Calculated properties

With PW91, we obtain for the (112̄0) facet of AlBN₂ [P3m1, trigonal] (t_film = 5.7 Å) (remark: doubtful: it includes the strain energy of another functional's geometry) an E_surf of 0.73 J m-2.
With DFT (PBE), we obtain for the (100) surface of GeSc2Se2Te2 [Imm2] (5.7 Å film) an E_surf of 0.10 J m-2.
Calculations on the (111) surface of Au [Im-3m] (8.6 Å film) with EAM (force field) yield an E_surf of 1.50 J m-2. In the lab, Au (Fm-3m) shows a mean surface energy of 1.4 J/m² (solid-vapor).
With DFT (PBEsol), we obtain for the (001) facet of Mo₅W₂ [C2/m, monoclinic] (t_film = 5.2 Å) an E_surf of 3.72 J m-2.
Calculations on the (112̄0) facet of MoNaO₂ [R3̄m, rhombohedral] (t_film = 4.2 Å) with r2SCAN meta-GGA (remark: doubtful: it includes the strain energy of another functional's geometry) yield an E_surf of 1.44 J m-2.
Calculations on the (010) facet of Ta₂AsP [Imm2, orthorhombic] (t_film = 8.5 Å) with DFT (PBEsol) yield an E_surf of 2.88 J m-2.
Calculations on the (110) facet of B3 ZnO (t_film = 8.2 Å) with DFT (PBE) yield an E_surf of 0.87 J m-2.
Calculations on the (001) facet of monoclinic AlGaO₃ [C2/m, monoclinic] (t_film = 22.2 Å) with DFT (PBEsol) yield an E_surf of 1.32 J m-2.
Calculations on the (101̄0) facet of Ga₂ZnNi [P3̄m1, trigonal] (t_film = 10.0 Å) with DFT (PBEsol) yield an E_surf of 1.04 J m-2.
With PBE+D3, we obtain for the (100) facet of Al₄CuAu [I422, tetragonal] (t_film = 6.2 Å) (remark: doubtful: it includes the strain energy of another functional's geometry) an E_surf of 1.44 J m-2.
With DFT (PBE), we obtain for the (11-20) surface of Ti2CN [R-3m] (9.1 Å film) an E_surf of 3.15 J m-2.
With PET-OMat-S (machine-learned potential), we obtain for the (001) facet of Ta₂HfC₃ [I4/mmm, tetragonal] (t_film = 13.5 Å) an E_surf of 1.35 J m-2.
Calculations on the (100) facet of polar orthorhombic ZrO₂ (t_film = 10.6 Å) with DFT-LDA (remark: doubtful) yield an E_surf of 1.70 J m-2. In the lab, ZrO2 (phase not stated) shows a mean surface energy of 0.6 J/m².
With PET-OMat-S (machine-learned potential), we obtain for the (010) facet of ZnCd₂S₂Se [Imm2, orthorhombic] (t_film = 4.1 Å) an E_surf of 0.26 J m-2.
With DFT (PBE), we obtain for the (112̄0) facet of Sn₂SbCl [R3̄m, rhombohedral] (t_film = 6.7 Å) an E_surf of 0.40 J m-2.
Calculations on the (112̄0) facet of Al₄ZnPd [R3̄m, rhombohedral] (t_film = 6.2 Å) with r2SCAN meta-GGA (remark: doubtful: it includes the strain energy of another functional's geometry) yield an E_surf of 1.27 J m-2.
With DFT (PBE), we obtain for the (101) facet of In₂Ni [I4/mcm, tetragonal] (t_film = 10.5 Å) an E_surf of 0.67 J m-2.
With DFT (PBEsol), we obtain for the (112̄0) facet of YKF₄ [R3̄m, rhombohedral] (t_film = 8.1 Å) an E_surf of 0.39 J m-2.
With BLYP, we obtain for the (112̄0) facet of InScO₃ [R3c, rhombohedral] (t_film = 10.8 Å) (remark: doubtful: it includes the strain energy of another functional's geometry) an E_surf of 1.16 J m-2.
Calculations on the (112̄0) facet of GaInN₂ [R3̄m, rhombohedral] (t_film = 4.7 Å) with DFT (PBEsol) yield an E_surf of 1.83 J m-2.
Calculations on the (001) facet of TiN (t_film = 8.5 Å) with RPBE (remark: doubtful: it includes the strain energy of another functional's geometry) yield an E_surf of 1.18 J m-2.
Calculations on the (101̄0) facet of AuNi [R3̄m, rhombohedral] (t_film = 6.5 Å) with EAM (force field) yield an E_surf of 1.27 J m-2.
Calculations on the (001) surface of rock-salt SrO [Fm-3m] (15.4 Å film) with SevenNet-l3i5 (machine-learned potential) yield an E_surf of 0.52 J m-2.
With r2SCAN meta-GGA, we obtain for the (010) surface of Mg3NiC4 [Immm] (8.6 Å film) (remark: doubtful: it includes the strain energy of another functional's geometry) an E_surf of 0.97 J m-2.
Calculations on the (010) facet of AlGa₂P₃ [Imm2, orthorhombic] (t_film = 11.7 Å) with DFT (PBE) yield an E_surf of 0.72 J m-2.
Calculations on the (001) surface of ZrTiO4 [C2/m] (19.4 Å film) with AM05 (remark: doubtful: it includes the strain energy of another functional's geometry) yield an E_surf of 1.17 J m-2.
With DFT (PBE), we obtain for the (110) facet of AlGaAu [F4̄3m, cubic] (t_film = 10.8 Å) an E_surf of 0.91 J m-2.
Calculations on the (110) facet of Al₂NiCo [P4/mmm, tetragonal] (t_film = 11.9 Å) with DFT (PBE) (remark: doubtful: it includes the strain energy of another functional's geometry) yield an E_surf of 1.70 J m-2.
Calculations on the (001) facet of AgAu₄ [Immm, orthorhombic] (t_film = 14.7 Å) with PBE+D3(BJ) (remark: doubtful: it includes the strain energy of another functional's geometry) yield an E_surf of 1.49 J m-2.
With DFT (PBEsol), we obtain for the (100) facet of Co₂GeSi [P2₁, monoclinic] (t_film = 17.9 Å) an E_surf of 1.77 J m-2.
Calculations on the (010) facet of Zr₆CN₅ [Cmmm, orthorhombic] (t_film = 13.7 Å) with DFT (PBEsol) yield an E_surf of 1.48 J m-2.
With r2SCAN meta-GGA, we obtain for the (0001) facet of Ag [R3̄m, rhombohedral] (t_film = 14.2 Å) an E_surf of 0.91 J m-2. Measurements on Ag (Fm-3m) find a mean surface energy of 1.13 J/m² (solid-vapor).